Simulation summary

We ran r²SCAN on CoNi5PdSb in #24 (remark: doubtful: the run may have ended in a false, metastable or unconverged electronic or spin state) and found that its mixing energy relative to CoNi6Sb and CoPd6Sb in the P4/mmm structure is 33.92 meV atom⁻¹.

When CoNi2Pd4Sb in #123 is calculated with SOGGA11 (remark: doubtful: it includes the strain energy of another functional's geometry), the mixing energy relative to CoNi6Sb and CoPd6Sb in the P4/mmm structure is -23.30 meV atom⁻¹.